Al2Mn2As (C2/m); r2SCAN; net moment: 0.0 μB per atom
Sn4Cu3SrO12 (Im-3); a search for hops corrected in HSE06 (with a learned potential, which alone relaxed some or all structures) (remark: here with no correction for the supercell's size); migration barrier for O by vacancies in all three directions, by HSE06: 0.93 eV
Ga2CuTe4 (I-42m); r2SCAN; energy of formation: -0.3 eV per atom
PbK2Te2 (Cmc2_1); HSE06; computed least direct gap: 1.70 eV; computed band gap with spin-orbit coupling: 1.08 eV
Ca6TiO8 (Fm-3m); r2SCAN+U; volume: 14 Å³ per atom
UPt4 (Imma); r2SCAN; largest atomic moment: 1.69 μB; magnetisation: 0.00 T; size of the spin polarisation at Fermi level: 0.00 %; lead of parallel spins over the best other order: -15 meV per magnetic atom
Ni4B3 (Pnma); r2SCAN; net moment: 0.0 μB per atom
BiAl2Se4 (P4/nnc), (100) surface; r2SCAN; ionization potential: 6.2 eV
Sc2Cu2In (P4/mbm); r2SCAN; computed band gap: 0.0 eV
AgPdMg2 (P4/mmm), (110) face; r2SCAN; surface energy: 1.1 J/m²
monoclinic NbTe2 (C2/m); r2SCAN+rVV10; density: 7.23 g/cm³; energy above competing phases: -52 meV/atom; cohesive energy: 4.47 eV/atom; states at Fermi level: 0.37 per eV per atom [expt.: density = 7.6 g/cm³]
Zr3Te2S4 (P3m1); HSE06+D3; computed band gap: 0.0 eV
InPd4Sb (Pnma), (114) face; r2SCAN; surface energy: 1.0 J/m²
ZnInPS (R3m); DD-r2SCANH with spin-orbit coupling; excess of the least direct gap over the band gap by DD-r2SCANH: 0.00 eV
Bi7YK16Cl40 (Cm); HSEsol; net moment: 0.0 μB per atom
ordered Hf0.75Ti0.25O2 (I-42m); G0W0@r2SCAN; computed excess of the least direct gap over the band gap by G0W0, before the exciton: 0.15 eV
Mg2Si5N8 (Cc), (111) face; r2SCAN (remark: may be polar); surface energy: 2.3 J/m²
C14 Fe2Sc; r2SCAN; density: 5.93 g/cm³; energy above competing phases: 18 meV/atom; cohesive energy: 4.60 eV/atom; states at Fermi level: 0.69 per eV per atom
Sn2BaS5 (Pccn); r2SCAN; shear modulus: 19 GPa; Young's modulus: 47 GPa
Sb3TeS2 (P-3m1); r2SCAN+D4; density: 5.52 g/cm³; energy above competing phases: 49 meV/atom; states at Fermi level: 0.03 per eV per atom
Pd6MgU (P4/mmm), (112) face; r2SCAN; surface energy: 1.4 J/m²
stannite-type SnHgCu2Se4, hydrogen interstitial; a hydrogen-like model (on r2SCAN's band mass) (remark: a hydrogen-like estimate); defect's donor level by HSE06, below the conduction-band bottom: 0.01 eV; defect's deepest level by HSE06, from the nearer band edge: 0.01 eV
rock-salt GaTe; r2SCAN+rVV10; energy of the cheapest swap of two unlike atoms: 1.45 eV
Sn4CoMn (I422); r2SCAN; energy of the cheapest swap of two unlike atoms: 0.20 eV